Calculated properties

intermetallic La2Pd5Sn [I4mm, no. 107] | DFT-r2SCAN | interband ε2 (3 eV) 13 | interband ε2 (5 eV) 9.3
bismuth scandium sulfide BiScS2 [P3m1, no. 156] | r2SCAN+rVV10 | interband ε2 (0.5 eV) 0.00 | interband ε2 (0.75 eV) 0.00 | interband ε2 (1 eV) 0.23 | interband ε2 (1.25 eV) 1.4 | interband ε2 (1.5 eV) 3.6 | interband ε2 (2 eV) 6.6
V3WRu2 [P4/mmm] | DFT-r2SCAN | interband ε2 (3 eV) 33 | interband ε2 (5 eV) 14
intermetallic ScMnGa2 [Cmcm, no. 63] | DFT-r2SCAN | interband ε2 (0.5 eV) 29 | interband ε2 (0.75 eV) 23 | interband ε2 (1 eV) 24 | interband ε2 (1.25 eV) 27 | interband ε2 (1.5 eV) 29 | interband ε2 (2 eV) 21